DFT results

4H-SiC (P63mc), Cd on Si's site, 4H polytype, charge -1, spin 1/2, on the hexagonal site of Si, about C1 symmetry, nucleus: C with 3 Si at 1.84 to 1.85 Å and 1 Cd at 2.22 Å, with the most spin
functional: r2SCAN on HSE06 geometries
remark: in a test radical the isotropic part was over 25% off the all-electron value
A_iso(¹³C): 67.8 MHz
axial component b of the carbon-13 hyperfine tensor (A∥ = a + 2b): 42.0 MHz

C (Fd-3m), Be on C's site next to Mg on C's site, charge +1, spin 1/2, about Cs symmetry, nucleus: C with 3 C at 1.47 to 1.51 Å and 1 Mg at 2.06 Å, 2.84 Å from the atom with the most spin
functional: DFT-HSE06
A_iso(¹³C): -13.4 MHz
axial component b of the carbon-13 hyperfine tensor (A∥ = a + 2b): -18.7 MHz
site spin magnetisation (Voronoi-cell integration): -0.168 electrons
s-projected spin magnetization within the atom's PAW sphere: -0.005 electrons
PAW-sphere p spin population of the atom: -0.103 electrons